crystal; symmetry; theory; n(Ge 4s) per atom summed over filled states; Ge 4s-band center vs. EF (occupied states) [eV]; n(Ge 4p) per atom summed over filled states; Ge 4p-band center vs. EF (occupied states) [eV]
ThIr2Ge2; P4/nmm; DFT (r2SCAN); 1.3; -9.58; 2.7; -4.10